| crystal | symmetry | system | theory | remark | result |
|---|---|---|---|---|---|
| HfTiC2 | R3m | - | MACE-MPA-0 (machine-learned potential) | - | shear modulus (Hill average) 189.1 GPa; Young's modulus (Hill average) 453.2 GPa; elastic constant C11 494.0 GPa; elastic constant C12 118.7 GPa; elastic constant C13 134.0 GPa; elastic constant C33 493.4 GPa |
| BaAl4O7 | Pmn21 | - | HLE17 | - | median energy of the optical transitions 13.07 eV |
| Y$_{4}$Sc$_{3}$InN$_{8}$ | Imm2 | Ca dopant on an Y site (site 2 of 4), 1-in-8 replacement | BLYP | - | computed widest gap near the Fermi level 0.594 eV; computed gap between filled and empty levels 0.000 eV |
| IrCo$_{5}$Ni | I4mm | - | r2SCAN-L | doubtful: it includes the strain energy of another functional's geometry | formation energy 0.1 eV/atom |
| Li$_{2}$ReO$_{3}$ | R$\bar{3}$c | neutral Li antisite on the Re site, 48-atom supercell | HSE12 | doubtful: the run may have ended in a false, metastable or unconverged electronic or spin state | net spin moment of the cell 10 μB |
| Mg$_{2}$YCu$_{9}$ | C2/m | neutral Mg vacancy, 36-atom simulation cell, with respect to the elemental phases | r2SCAN+SOC | doubtful: it includes the strain energy of another functional's geometry | formation energy 1.9 eV |
| antiperovskite Ca$_{3}$GeN | - | neutral N vacancy, 35-atom simulation cell, with respect to the elemental phases | HSE06 | doubtful: it includes the strain energy of another functional's geometry | formation energy 0.6 eV |
| LaMnNP | P4/nmm | - | HISS | - | density of states within about 0.4 eV of the Fermi level 0.106 states/eV per atom; spin polarisation near the Fermi level -14.27 %; largest spin moment on one atom 2.406 μB |
| La5Si2Sb | Fmmm | neutral Sb-on-Si antisite (site 2 of 2), 32-atom cell, from the pure elements | HSE06 | doubtful: it includes the strain energy of another functional's geometry | formation energy -1.0 eV |
| MnFe2Si | Fm-3m | Lu substituting for Mn, 1 in 8 | SevenNet-l3i5 (machine-learned potential) | - | substitution energy 1.0 eV |
| HgZn$_{4}$S$_{3}$Se$_{2}$(100) slab | Imm2 | thickness t = 7.9 Å | HSE06 | - | surface energy 0.3 J/m2 |
| Sc$_{3}$Ru$_{2}$Co(101) slab | P4/mmm | thickness t = 11.9 Å | r2SCAN | - | work function 3.5 eV |
| Sr2PtZn | P21/m | (010) surface, 8.8 Å film | HSE06 | - | density of states within about 0.2 eV of the Fermi level 0.344 states/eV per atom |
| CaCdI$_{4}$ | C2/m | two-dimensional (2D) nanosheet, 2L | r2SCAN+D3(BJ) | - | electron affinity 3.9 eV |
| Mo$_{5}$Cr$_{3}$N$_{8}$ | Pmm2 | neutral Cr vacancy (site 2 of 2), 32-atom simulation cell, with respect to the elemental phases | r2SCAN | doubtful: the cells may be in different spin or electronic states, so their differences needn't come from the stated change | formation energy -0.3 eV |
| Ta2WTe4S2 | Cm | - | PET-MAD-S 1.6 (machine-learned potential) | doubtful: it includes the strain energy of another functional's geometry | energy of mixing from Ta2WTe6 and Ta2WS6 in the C2/m structure 24.33 meV/atom |
| MgLaRu | P-62m | (10-10) surface, 12.5 Å film | PBEsol | - | density of states within about 0.2 eV of the Fermi level 0.524 states/eV per atom |
| ZrMoS$_{2}$Te$_{2}$ | Cm | two-dimensional (2D) nanosheet, 2L | LDA | - | density of states within about 0.2 eV of the Fermi level 0.783 states/eV per atom |
| Ba$_{2}$Zn | - | slab model of the (110) surface, around 12 angstroms thick, outermost barium swapped out for strontium | PBEsol | - | mean distance to the nearest neighbour 3.253 Å; height between the outermost atoms 8.347 Å; distance from a replaced site to the nearest atom of the rest of the film 3.238 Å |
| BaLaNO | Pca21 | neutral N interstitial, 32-atom cell | HSE06 | - | computed widest gap near the Fermi level 1.306 eV; computed gap between filled and empty levels 1.306 eV; net spin moment of the cell 1 μB; largest spin moment on one atom 0.196 μB |
| Ag$_{8}$In$_{3}$(100) slab | C2/m | thickness t = 9.0 Å | r2SCAN+D3(BJ)-ATM+SOC | - | work function 4.1 eV |
| Ni$_{7}$Si | Fm$\bar{3}$m | Al dopant on a Si site, 1-in-4 replacement | r2SCAN | doubtful: the average over energy may be far from the value at the Fermi level itself, and can even change the other way | spin polarisation near the Fermi level -59.55 % |
| Ir$_{3}$Zn | I4/mmm | - | r2SCAN | - | density of states within about 0.2 eV of the Fermi level 0.522 states/eV per atom; mean Fermi velocity 4.908 10⁵ m/s |
| La$_{2}$Ir$_{2}$Ni | C2/m | Pt dopant on an Ir site, 1-in-12 replacement | r2SCAN+rVV10 | doubtful: it includes the strain energy of another functional's geometry | substitution energy -0.8 eV |
| La$_{2}$FeCoO$_{6}$(11$\bar{2}$0) slab | R$\bar{3}$ | thickness t = 8.2 Å | HSE06 | - | computed band gap 2.4 eV |
| InGaAl4As6 | P3m1 | neutral As on the In site, 48-atom simulation cell | r2SCAN | - | mean outward shift of the defect site's first shell of neighbours 0.019 Å; largest shift of a host atom 0.111 Å |
| Nb5Fe | P4/mmm | Os substituting for Fe, 1 in 4 | r2SCAN | - | density of states within about 0.4 eV of the Fermi level 0.970 states/eV per atom; spin polarisation near the Fermi level 5.59 %; net spin moment of the cell 1.661 μB; largest spin moment on one atom 2.179 μB |
| Au$_{2}$AgZn | P4/mmm | - | PET-MAD-S 1.6 (machine-learned potential) | - | volume 17 Å³/atom |
| copper sulfate | P2$_{1}$/m | two-dimensional (2D) nanosheet, number of layers: 1 | rVV10 | not the ground state | magnetic moment 0.2 μB/atom |
| MnHfSb$_{2}$ | P$\bar{3}$m1 | - | PBEsol | - | magnetic moment 0.8 μB/atom |
| V$_{2}$GaC | P6$_{3}$/mmc | Fe dopant on a vanadium site, with 6.25% iron | r2SCAN | - | density of states within about 0.4 eV of the Fermi level 0.556 states/eV per atom; spin polarisation near the Fermi level -2.65 %; largest spin moment on one atom 2.479 μB |
| Mg$_{2}$Pd$_{3}$Sb(11$\bar{2}$0) slab | P$\bar{3}$m1 | thickness t = 6.8 Å | HSE06 | - | density of states within about 0.2 eV of the Fermi level 0.415 states/eV per atom |